Calculated properties

compound, space group, case, theory, remark, hole mass (harmonic mean over directions) [m_e]
Sn2H2Cl4, P21/c, at 2 GPa, GLLB-SC, -, 1.418
C8H8OSe2, "P-1, triclinic", at 0.5 GPa, r2SCAN+D3(BJ), -, 2.149
Ag2BaMgNb2O8, "P-3, trigonal", -, LAK, doubtful, 3.083
GeHfO3, "Pm-3m, cubic", at 6 GPa, BLYP, doubtful, 1.642
LaLuO3, "P3m1, trigonal", +1.6% biaxial strain in the (11-20) plane, mBJ, -, 1.657
scheelite-type GeO4Zr, -, +4.5% shear strain between [100] and [001], mBJ, doubtful, 1.688
K3GaH2F4, C2/m, -, r2SCAN+rVV10, -, 2.365
C6Cl4O2, P21/c, +1.5% biaxial strain in the (001) plane, r2SCAN+rVV10, -, 2.643